Calculated properties

[PBEsol + Landauer transport] Co at the Σ9 (114)[1-10] symmetric tilt grain boundary in fcc Ir, substituting for Ir, 3.19 solute atoms per nm² (remark: the same calculation in r2SCAN missed its lab check on pure metals' clean boundaries; a lower structure may exist; the functionals differ widely on the added resistance; what a magnetic solute adds depends strongly on the functional; may not be converged): solute-induced increase in specific grain boundary resistance = 0.019 fΩ m², resistance–area product (RA) = 0.562 fΩ m², R̄ = 53.7 %, Landauer G/A = 0.9553 ×10¹⁵ S/m²
[LAK + Landauer transport] Mg-decorated Σ19 (331)[1-10] symmetric tilt GB in face-centred cubic Cu, Cu-site substitution, solute areal density 0.9 nm⁻² (remark: the same calculation in r2SCAN missed its lab check on pure metals' clean boundaries; may not be converged): solute-induced increase in specific grain boundary resistance = -0.001 fΩ m², resistance–area product (RA) = 0.263 fΩ m², R̄ = 23.3 %, Landauer G/A = 0.8850 ×10¹⁵ S/m²
[PBEsol with spin–orbit coupling + Landauer transport] Ta at the Σ5 (310)[001] symmetric tilt boundary in body-centred cubic W, W-site substitution, solute areal density 1.26 nm⁻² (remark: the same calculation in r2SCAN missed its lab check on pure metals' clean boundaries; may not be converged): solute-induced increase in specific grain boundary resistance = 0.070 fΩ m², resistance–area product (RA) = 1.31 fΩ m², R̄ = 51.3 %, Landauer G/A = 0.3927 ×10¹⁵ S/m²